Compound	Symmetry	Theory	Remark	Result
ZnTe6O13	R-3	DFT-r2SCAN	-	ω_max 791 cm⁻¹; highest LO phonon frequency at Γ 789 cm⁻¹; arithmetic mean of the phonon frequencies 322 cm⁻¹; Debye temp. (from avg. phonon frequency) 619 K; largest gap in the phonon spectrum 45 cm⁻¹; ZPVE 60.0 meV atom⁻¹
BAsO3	#14	r2SCAN+rVV10	-	ω_max 1414 cm⁻¹; highest LO phonon frequency at Γ 1414 cm⁻¹; arithmetic mean of the phonon frequencies 527 cm⁻¹; Debye temp. (from avg. phonon frequency) 1011 K; largest gap in the phonon spectrum 232 cm⁻¹; ZPVE 98.0 meV atom⁻¹
Zr4Fe2N	#227	DFT-r2SCAN	-	ω_max 507 cm⁻¹; arithmetic mean of the phonon frequencies 211 cm⁻¹; Debye temp. (from avg. phonon frequency) 405 K; largest gap in the phonon spectrum 162 cm⁻¹; ZPVE 39.2 meV atom⁻¹; specific heat at constant volume at 298 K 0.321 kJ/(kg K)
monoclinic AgO	-	DFT-r2SCAN	may be too low, without LO-TO splitting	ω_max 553 cm⁻¹
Ag3PdSc3O8	#12	DFT-r2SCAN	-	ω_max 643 cm⁻¹; highest LO phonon frequency at Γ 643 cm⁻¹; arithmetic mean of the phonon frequencies 328 cm⁻¹; Debye temp. (from avg. phonon frequency) 629 K; largest gap in the phonon spectrum 0 cm⁻¹; ZPVE 61.0 meV atom⁻¹
C6O3N6	#176	r2SCAN+rVV10	-	ω_max 2259 cm⁻¹; arithmetic mean of the phonon frequencies 712 cm⁻¹; Debye temp. (from avg. phonon frequency) 1365 K; largest gap in the phonon spectrum 540 cm⁻¹; ZPVE 132.4 meV atom⁻¹; specific heat at constant volume at 298 K 1.01 kJ/(kg K)
CuIn3P2Te2	#115	r2SCAN+rVV10	-	ω_max 328 cm⁻¹; highest LO phonon frequency at Γ 320 cm⁻¹; arithmetic mean of the phonon frequencies 161 cm⁻¹; Debye temp. (from avg. phonon frequency) 308 K; largest gap in the phonon spectrum 104 cm⁻¹; ZPVE 29.9 meV atom⁻¹
La2Zn6Ge3	P-62m	DFT-r2SCAN	-	ω_max 245 cm⁻¹; arithmetic mean of the phonon frequencies 135 cm⁻¹; Debye temp. (from avg. phonon frequency) 260 K; largest gap in the phonon spectrum 18 cm⁻¹; ZPVE 25.2 meV atom⁻¹; specific heat at constant volume at 298 K 0.297 kJ/(kg K)
C6H12MnN8O4	P-1	r2SCAN+rVV10	-	ω_max 3329 cm⁻¹; highest LO phonon frequency at Γ 3329 cm⁻¹; arithmetic mean of the phonon frequencies 1036 cm⁻¹; Debye temp. (from avg. phonon frequency) 1987 K; largest gap in the phonon spectrum 807 cm⁻¹; ZPVE 192.7 meV atom⁻¹
Ba2NiIrO6	#225	r2SCAN+U	-	ω_max 730 cm⁻¹; arithmetic mean of the phonon frequencies 299 cm⁻¹; Debye temp. (from avg. phonon frequency) 573 K; largest gap in the phonon spectrum 109 cm⁻¹; ZPVE 55.6 meV atom⁻¹; specific heat at constant volume at 298 K 0.329 kJ/(kg K)
Zr2Fe3Ge	P63/mmc	DFT-r2SCAN	-	ω_max 311 cm⁻¹; arithmetic mean of the phonon frequencies 192 cm⁻¹; Debye temp. (from avg. phonon frequency) 367 K; largest gap in the phonon spectrum 0 cm⁻¹; ZPVE 35.6 meV atom⁻¹; specific heat at constant volume at 298 K 0.328 kJ/(kg K)
HgGeSe	#156	r2SCAN+rVV10	may be too low, without LO-TO splitting	ω_max 276 cm⁻¹